Calculated properties

| Formula | Symmetry | System | Method | Remark | Surface energy [J m-2] |
|---|---|---|---|---|---|
| FePt2Ti | I4/mmm | (100) face, film thickness 5.8 Å | r²SCAN | doubtful | 2.46 |
| Bi2Se3 | P21/m | (100) face, film thickness 14.4 Å | mBEEF | doubtful: it includes the strain energy of another functional's geometry | 0.10 |
| Ca2F8Rh | C2/m | (001) face, film thickness 8.5 Å | SevenNet-l3i5 (machine-learned potential) | - | 0.39 |
| Ca3In3Pt2 | P-62m | (10-10) face, film thickness 6.4 Å | PET-OMat-S (machine-learned potential) | - | 0.72 |